Calculated properties

We ran HISS on stannite-type Cu2HgSiTe4 and found that its volume is 27.9 Å³/atom.